First-principles data

BiGeSbO6 in P312 by vdW-DF-cx => total magnetic moment per atom 0.0 μB/atom
TiNi4H in Cmmm by r2SCAN meta-GGA => average volume per atom 10 Å³ per atom